First-principles data

DFT-PBEsol run on ScGa2AlN4 in I-4 finished: ε(0) = 10.9
DFT-PBEsol run on OsRuP4 in P2/m, #10 (remark: doubtful) finished: ε(0) = 30.5
BLYP run on SnGeC2 in Cmmm, #65 (remark: doubtful) finished: ε(0) = 12.7
DFT-PBEsol run on rhombohedral Ca3SiO5, +1% uniaxial deformation along [0001] finished: ε(0) = 10.4